the reaction MoOF2* → MoF2* + O* on Mo(110) was studied in harmonic transition-state theory on optB88-vdW//rev-vdW-DF2 (remark: the same calculation in rev-vdW-DF2 missed its lab check on barriers; the saddle has no imaginary mode on a rigid slab; the barrier may be too low, as DFT didn't follow the whole path), where its log₁₀ of the forward rate constant k_f (s⁻¹) at 200 °C equals 10.1, its log₁₀ of the forward rate constant k_f (s⁻¹) at 300 °C equals 10.5, its log₁₀ of the forward rate constant k_f (s⁻¹) at 400 °C equals 10.8 and its log10(k_rev/s⁻¹) at 300 °C, per site at unit coverages equals 4.7. the reaction NH3* → NH2* + H* on Ru(10-15) precovered with 8.9 O per nm² (1.35 nm² cell) was studied in harmonic transition-state theory on RPBE//rev-vdW-DF2 (remark: the layer rearranges into a higher form than its reference, and a lower one may exist; the barrier may be too high, as the path starts above the reactants' lowest state; the search may have missed a lower arrangement of the layer), where its log₁₀ of the forward rate constant k_f (s⁻¹) at 200 °C equals -1.6, its log₁₀ of the forward rate constant k_f (s⁻¹) at 300 °C equals 1.0, its log₁₀ of the forward rate constant k_f (s⁻¹) at 400 °C equals 2.8 and its log10(k_rev/s⁻¹) at 300 °C, per site at unit coverages equals 3.6.